At the HSE06 + SOC level, the junction between In0.25Al0.0625Ga0.6875As0.3125Sb0.6875 and InxGa1−xAs (x = 0.625), coherently strained to (001)-oriented InP shows a conduction band discontinuity ΔEc (positive if higher in In0.625Ga0.375As) of -0.587 eV, a valence band discontinuity ΔEv (positive if higher in In0.25Al0.0625Ga0.6875As0.3125Sb0.6875) of 0.618 eV, a calculated band gap Eg of In0.25Al0.0625Ga0.6875As0.3125Sb0.6875 of 0.505 eV and a calculated band gap Eg of In0.625Ga0.375As of 0.536 eV. According to r2SCAN+rVV10, a TiTc (100) (Pm-3m)/6H silicon carbide (10-10) stack has a minimum distance across the interface d_min of 2.09 angstrom and a potential step due to the interface dipole of -1.02 eV.